DFT results

| compound | space group | functional | remark | magnetization M [Bohr magnetons per atom] |
|---|---|---|---|---|
| KHf20Ta6C24Se4 | Pm | DFT-r2SCAN | - | 0.0 |
| GaCu23BiAs7S32 | P-42m, No. 111 | r2SCANh | - | 0.0 |
| Cs7SiAs7SeS14 | P1, No. 1 | r2SCAN+rVV10 | - | 0.0 |
| Pd6Y2B | R-3m, No. 166 | DFT-PBEsol | - | 0.0 |
| AlNiLa3S7 | P63, No. 173 | DFT-r2SCAN | - | 0.0 |
| HfIn2N2 | P-3m1, No. 164 | DFT-r2SCAN | - | 0.0 |
| LiMn2(PO4)2·2H2O | P1, No. 1 | r2SCAN+U | - | 0.0 |
| AlCoBeO4 | Pnma, No. 62 | DFT-r2SCAN | - | 0.0 |
| Ge2C3N6 | R-3c, No. 167 | DFT-HSE06 | - | 0.0 |
| PbO | Pmc21, No. 26 | r2SCAN+rVV10 | - | 0.0 |
| Ru(CO)2(CN)2 | R-3m | DFT-r2SCAN | - | 0.0 |
| Sn2CdCaAs4 | I-4, No. 82 | r2SCANh | - | 0.0 |
| MnBi10Te7 | P-3m1, No. 164 | r2SCAN+rVV10 | - | 0.0 |
| Ti3K2O7 | P21/m, No. 11 | DFT-r2SCAN | - | 0.0 |
| HoWO4Br | P-1 | DFT-r2SCAN | 4f moments left out | 0.0 |
| AgSbO3 | F-43m | DFT-r2SCAN | - | 0.0 |
| Hf6YN9 | R-3, No. 148 | DFT-PBEsol | - | 0.0 |
| Pb31PtSe32 | P4/mmm | HSEsol | - | 0.0 |
| TaMoN | P4/nmm | DFT-r2SCAN | - | 0.0 |
| Ir2Nd2BaH12Te | P-3m1, No. 164 | DFT-r2SCAN | 4f moments left out | 0.0 |
| Mg2CdTe3 | Cc | HSEsol | - | 0.0 |
| Li2B3C2N | Cmcm | DFT-r2SCAN | - | 0.0 |
| ErScNi | I41/amd | DFT-r2SCAN | 4f moments left out | 0.0 |
| MnTbCsS3 | Cmcm, No. 63 | r2SCAN+rVV10 | 4f moments left out | 0.0 |